Calculated properties

Crystal & System & Method & Remark & Migration barrier into a neighboring Ni vacancy [eV] \\
\hline
Pd_Ni substitutional defect in amorphous Ni$_{55}$W$_{45}$ & site average & RPBE on r2SCAN geometries & not checked against measurements; a learned potential made the glass; some hops end in hardly any well; only 2 sites gave a value; sites were chosen for an easy hop of the host's atom & 0.89 \\